Simulation summary

amorphous phase of InGaZnO$_{4}$ (270 K/ps quench), O atom (bonded to 1 In and 2 Zn; to 1 In, 1 Ga and 2 Zn without the defect; 3.06 Å from the defect) at an O vacancy (charge +2; the missing O was bonded to 1 In, 1 Ga and 1 Zn; nearest metals In at 2.6 Å, Zn at 2.7 Å, Zn at 2.8 Å, Ga at 2.9 Å and In at 3.1 Å) by HSE06 on r2SCAN geometries (remark: such values missed their lab check; a learned potential made the glass; includes a lasting rearrangement of the glass) -> ¹⁷O C_Q 4.36 MHz